First-principles data

CaDySi (Pnma) by DFT (r2SCAN) (remark: 4f moments left out; the magnetic order is undecided) → largest site-resolved magnetic moment 0.25 μ_B, μ0M 0.14 T, absolute spin polarisation at the Fermi level 95 %
TiZrSc2N4 (I4/mmm, #139) by DFT (r2SCAN) → atomic volume 11.0 A^3/atom
TiN-gated HfO2/SiO2 (t_HfO2 = 2.4 nm, t_SiO2 = 0.5 nm, Al ×1 and Zr ×2 in cap plane, VO ×3 in O plane, vacancy ×4 in contact plane, O ×3 in 2nd plane) by PBEsol interface line-up with HSE06 oxide band edges → effective work function 3.88 eV
Bi2PbO6 (P-31m, #162) by DD-r²SCANH with spin-orbit coupling → calculated bandgap energy 1.67 eV [experimental value: optical gap 1.92 eV (PbSb2O6 type, diffuse reflectance)]
C-doped GaP (10^17.5 cm⁻³) grown at 1000 °C with an anion share of 0 by r²SCAN → log10 of the hole concentration in cm⁻³ 17.45, acceptor level EA 0.0392 eV, log₁₀(solubility/cm⁻³) 16.95, thermodynamic supersaturation 0.154 eV
Pd2Y2Sm3Sb (Fmm2, #42), hydrogen interstitial (H_{i}) by DFT (r2SCAN) (remark: 4f moments left out) → binding energy of a single interstitial H atom 1.09 eV, lattice volume expansion due to a single hydrogen interstitial 1.6 Å3, change in total magnetization of the cell upon insertion of one H atom 0.00 μ_B
HfAg2S3 (Cmce, #64) by DFT (r2SCAN) → enthalpy of formation -0.96 eV/atom
CsTh2Pa2As5 (R-3m) by DFT (PBE) → total magnetic moment per atom 0.00 Bohr magnetons per atom